Au5InPd4 (P-1, no. 2) by r²SCAN → minimum palladium–indium bond distance d_min 2.78 Å, minimum palladium–gold bond distance d_min 2.79 Å, shortest Au–Au bond length 2.82 Å
Au2BaBiSn (P21/m, no. 11) by r2SCAN+rVV10 → plasma frequency 3.83 eV, rms electron group velocity at EF 6.51 ×10⁵ m/s, ρ0λ product 23.1 ×10⁻¹⁶ Ω m², ωp,min 3.03 eV, plasma frequency along the direction where it is highest 4.25 eV, best-axis ρλ 19.2 ×10⁻¹⁶ Ω m²
InPdZn (I4/mmm, no. 139) by r²SCAN → E_form -0.41 eV atom⁻¹
Ge3S2SeY6 (C2/m, no. 12) by r²SCAN → ρλ figure of merit along the worst transport axis 73.7 ×10⁻¹⁶ Ω m²